First-principles data

SevenNet-0 (machine-learned potential) gives VCo3Al2 [P4/mmm, #123] a formation energy from the elements of -0.49 eV/atom.

DFT (LDA) predicts that Ta2W2Ag [I4/mmm, #139] (remark: doubtful: it includes the strain energy of another functional's geometry) has a formation energy from the elements of 0.24 eV/atom.

DFT (r2SCAN) predicts that ordered In0.5Ga0.5P [P3m1, #156] has a formation energy from the elements of -0.40 eV/atom.

BLYP predicts that AgSbS2 [Pnma, #62] (remark: doubtful: it includes the strain energy of another functional's geometry) has a formation energy from the elements of -0.11 eV/atom. In the lab, AgSbS2 (phase not stated) shows a formation enthalpy of -103 kJ/mol (298 K, EMF).

DFT (LDA) gives ordered Al0.25In0.75Se2 [Cm, #8] (remark: doubtful: it includes the strain energy of another functional's geometry) a formation energy from the elements of -0.42 eV/atom.

r²SCAN-L predicts that TaNiCu2 [P4mm, #99] has a formation energy from the elements of 0.01 eV/atom.

rVV10+SOC gives MgAuCuGa [F-43m, #216] a formation energy from the elements of -0.23 eV/atom.

vdW-DF-C09 gives KLuPo2 [P63/mmc] a formation energy from the elements of -1.11 eV/atom.